First-principles data

Re3Si4As3 (space group Im-3m) / PBE / density: 8.93 g/cm³ / cohesive energy: 5.14 eV per atom / Fermi-level density of states: 0.30 per eV per atom
BaYb4O5 (space group No. 87) / r2SCAN / density: 10.01 g/cm³ / energy above the convex hull of competing phases: 89 meV/atom / cohesive energy: 5.44 eV per atom
FeCo3 (space group P63/mmc) / r2SCAN / highest magnetic moment on any atom: 2.93 μ_B / volume magnetization μ_0M: 2.15 T / magnitude of the spin polarization at the Fermi level: 78 % / FM stabilisation energy against the most favourable competing order: 128 meV per magnetic atom
rorisite (calcium fluorochloride) (space group No. 129) / r2SCAN+rVV10 / density: 3.11 g/cm³ / energy above the convex hull of competing phases: -44 meV/atom / cohesive energy: 5.07 eV per atom
ordered Cs0.6K0.4Au (space group No. 166) / r2SCAN / magnetic moment: 0.00 μB/atom
LiTiVF6 (space group C2/c) / r2SCAN / density: 3.62 g/cm³ / energy above the convex hull of competing phases: 1 meV/atom / cohesive energy: 5.14 eV per atom
Sr2SiP4 (space group I-42d) / PBEsol / ΔH_f: -0.78 eV per atom
RbNa2ScF6 (space group No. 173) / r2SCAN / density: 3.04 g/cm³ / energy above the convex hull of competing phases: 54 meV/atom / cohesive energy: 4.72 eV per atom
MnTiBr4 (space group No. 164) / r2SCANh / r²SCANh bandgap E_g: 2.11 eV / ΔE_g (smallest vertical gap minus band gap, r²SCANh): 0.12 eV
Na2Au3In (space group R-3m) / PBE / ΔH_f: -0.34 eV per atom
CuCo6O7 (space group No. 12) / r2SCAN+U / density: 6.48 g/cm³
LiCrVCl6 (space group Fdd2) / PBE / density: 2.65 g/cm³ / energy above the convex hull of competing phases: 8 meV/atom / cohesive energy: 3.53 eV per atom
ZrNbAs (space group Pnma) / r2SCAN / density: 7.85 g/cm³ / energy above the convex hull of competing phases: -97 meV/atom / cohesive energy: 5.99 eV per atom / Fermi-level density of states: 0.46 per eV per atom
BaNd2Fe2O7 (space group P42/mnm) / r2SCAN+U / density: 6.79 g/cm³ / energy above the convex hull of competing phases: -20 meV/atom
YOs2Be2 (space group No. 139), no spin / r2SCAN / V/N: 15.3 Å3/atom
thallium(I) orthovanadate (space group No. 160) / r2SCAN / magnetic moment: 0.00 μB/atom